Computed values

Formula, Symmetry, Case, Functional, Remark, Result
triclinic Pt4S2Se3Te3, #1, -, r2SCAN+D3(BJ), -, electronic density of states near the Fermi level (within about 0.4 eV) 0.284 states/eV per atom
trigonal V8Ga2C3N3, #164, -, r2SCAN+D3(BJ)-ATM, -, electronic density of states near the Fermi level (within about 0.4 eV) 0.603 states/eV per atom
Ta4CN, C2/m, "neutral Ta vacancy (next to 2 C and 1 N), 36-atom cell", r2SCAN+SOC, -, electronic density of states near the Fermi level (within about 0.4 eV) 0.330 states/eV per atom
tetragonal Hf2PdAg3, #99, -, DFT-PBEsol, -, electronic density of states near the Fermi level (within about 0.4 eV) 0.412 states/eV per atom
cubic MgHfNi4, #216, -, DFT-HSE06, -, electronic density of states near the Fermi level (within about 0.4 eV) 0.474 states/eV per atom
rhombohedral CrTi3TaC5, #160, "substitutional Mn impurity at the Cr site (MnCr), 1 in 4", DFT-PBEsol, "doubtful: the cells may differ in a second way, such as a distortion that only some of them made, so their differences needn't come from the stated change", electronic density of states near the Fermi level (within about 0.4 eV) 0.282 states/eV per atom; spin polarization near E_F 7.20 %; net magnetic moment of the simulation cell (spin only) 3.697 Bohr magnetons
hexagonal Ti3Sn, -, -, DFT-PBEsol, -, electronic density of states near the Fermi level (within about 0.4 eV) 1.206 states/eV per atom
monoclinic Cu2SnTe3, #8, "substitutional Se impurity at the Te site (SeTe) (next to 3 Cu and 1 Sn), 1 in 15", DFT (LDA), -, electronic density of states near the Fermi level (within about 0.4 eV) 0.224 states/eV per atom
tetragonal Fe2CoPt7Ni4, #99, "substitutional Cu impurity at the Ni site (CuNi) (site 3 of 4), 25% Cu", DFT-HSE06, -, electronic density of states near the Fermi level (within about 0.4 eV) 0.389 states/eV per atom; spin polarization near E_F -41.31 %; net magnetic moment of the simulation cell (spin only) 15.05 Bohr magnetons; largest atomic spin magnetic moment 3.572 Bohr magnetons
hexagonal Ca3ZnAl3Ge2, #189, -, HSE12s+SOC, -, electronic density of states near the Fermi level (within about 0.4 eV) 0.267 states/eV per atom
orthorhombic CoPd5HfGe4, #38, -, rMS-RPBEl, -, electronic density of states near the Fermi level (within about 0.4 eV) 0.443 states/eV per atom
orthorhombic Sc6Au5Ag, #65, -, r2SCAN+SOC, -, electronic density of states near the Fermi level (within about 0.4 eV) 0.701 states/eV per atom
Ge4C, P-1, "As substituting for Ge (site 4 of 4), 1 in 24", DFT-r2SCAN, -, electronic density of states near the Fermi level (within about 0.4 eV) 0.104 states/eV per atom
MoSi2-type Ti2Pd, -, "substitutional Au impurity at the Ti site (AuTi), 1 in 18", optB88-vdW, -, electronic density of states near the Fermi level (within about 0.4 eV) 0.945 states/eV per atom
RuIr, I41/amd, "Pt substituting for Ir, 1 in 16", BEEF-vdW, -, electronic density of states near the Fermi level (within about 0.4 eV) 1.046 states/eV per atom
monoclinic ZrTi2Ni9, #12, "substitutional Mg impurity at the Ti site (MgTi), 1 in 6", DFT-HSE06, -, electronic density of states near the Fermi level (within about 0.4 eV) 0.261 states/eV per atom
Mo2Se3Te, Pm, "neutral Se-on-Te antisite, 24-atom cell", DFT-r2SCAN, -, electronic density of states near the Fermi level (within about 0.4 eV) 0.257 states/eV per atom
HfZr6In, P4/mmm, -, r2SCAN+SOC, -, electronic density of states near the Fermi level (within about 0.4 eV) 1.137 states/eV per atom
Cd4SSeTe2, Pmmm, -, MVS, -, electronic density of states near the Fermi level (within about 0.4 eV) 0.189 states/eV per atom
monoclinic Pt5Ni3Ge7Si, #6, -, DFT-r2SCAN, -, electronic density of states near the Fermi level (within about 0.4 eV) 0.299 states/eV per atom
rhombohedral Hf2RhAl3, #166, -, DFT (LDA), -, electronic density of states near the Fermi level (within about 0.4 eV) 0.790 states/eV per atom
rhombohedral Ba3Ag2, #148, "substitutional Au impurity at the Ag site (AuAg), 1 in 12", optB88-vdW, -, electronic density of states near the Fermi level (within about 0.4 eV) 0.875 states/eV per atom
MgRuNiAl, F-43m, "neutral Mg-on-Ni antisite, 32-atom cell", DFT-HSE06, -, electronic density of states near the Fermi level (within about 0.4 eV) 0.254 states/eV per atom
hexagonal Mg3Hf3Zr, #176, -, DFT-PBEsol, -, electronic density of states near the Fermi level (within about 0.4 eV) 0.847 states/eV per atom